Formula & Space group & Method & Compression modulus [GPa] \\
\hline
tetragonal Cd1 Cu2 O4 & I41/a, #88 & MACE-MPA-0+D3(BJ) (machine-learned potential) & 128 \\
tetragonal Au2 Rh1 Sc3 & P4/mmm, #123 & PBEsol & 127 \\
CaIrRu & Imma & PET-OMat-S (machine-learned potential) & 148 \\
orthorhombic ordered Cd0.2Hg0.6Zn0.2Se & Imm2, #44 & PET-MAD-S 1.6 (machine-learned potential) & 49 \\